Computed values

SnSTe (C2/m, #12); r2SCAN+rVV10; average distance from the Sn site to its first coordination shell: 2.628 angstrom